{"compound": "hydroxylated hexagonal La2O3(0001) (10.0 OH/nm²)", "system": "Ta atom (in Cl4Ta; bonded to 4 Cl, and to O of the surface) of the adsorbed product of the step O-H* + TaCl5 → O-TaCl4* + HCl, coverage 0.83 per nm²", "method": "r2SCAN ΔSCF on r2SCAN+rVV10 geometries", "remark": "not checked against measurements; one of several forms of this termination; the surface is metastable, as it has a lower form; the product may have lower forms; less sure for a transition metal in a compound", "Ta 4f7/2 initial-state shift vs. Ta bound to 5 Cl in TaCl5(g) [eV]": -1.84}